DFT results

[PET-MAD-S 1.6 (machine-learned potential)] CdZnTe2 (P-4m2, no. 115): volume = 31.7 Å³/atom
[r2SCAN+D4] InGa3Te4 (P3m1, no. 156), +1.5% uniaxial strain along [1-100]: volume = 32.2 Å³/atom
[DFT (r2SCAN)] AgCoSn (I4/mmm, no. 139) (remark: doubtful): volume = 17.4 Å³/atom
[PET-OMat-S (machine-learned potential)] CsCl-type AlRh, on the lattice of MnRh: bulk modulus = 166 GPa
[GFN1-xTB (tight binding)] NbPtS4, atomically thin sheet, +2.4% biaxial strain in its plane: energy relative to the unstrained cell = 6.997 meV/atom, mean in-plane stress, positive in tension = 1.349 N/m
[DFT (PBEsol)] PtFe2 (P-3m1): volume = 13.0 Å³/atom
[hybrid DFT (HSE06)] Sc2InGaO6 (R3, no. 146), +0.5% biaxial strain in the (0001) plane: calculated smallest direct gap = 4.601 eV
[DFT (r2SCAN)] In5P4As (I-4): bulk modulus = 66 GPa
[DFT (PBEsol)] Hf4S7Te (R3m): volume = 23.0 Å³/atom
[rVV10] Ba2TiRuO6 (P4/mmm): bulk modulus = 162 GPa
[PBE+D3(BJ)] CuMgSe2 (P-6m2, no. 187): density = 4.499 g/cm³, mean distance to the nearest neighbour = 2.451 Å, lattice constant a = 4.147 Å, lattice constant c = 18.27 Å, mean distance from the Se site to its first shell of neighbours = 2.474 Å
[DFT (PBE)] SbAgSn2In2 (P-6m2, no. 187): volume = 26.0 Å³/atom
[hybrid DFT (HSE06)] LaPrCl6 (P-6, no. 174), +0.8% biaxial strain in the (0001) plane: calculated band gap = 4.52 eV
[DFT (PBE)] GeBiSbS4 (I-4m2, no. 119): volume = 24.9 Å³/atom
[DFT-LDA] InScAl2N4 (P3m1, no. 156): calculated smallest direct gap = 1.608 eV
[PBE+D3(BJ)] MgHg3S2Te2 (P3m1): lowest optical phonon at the zone centre (negative if imaginary) = 12.15 cm⁻¹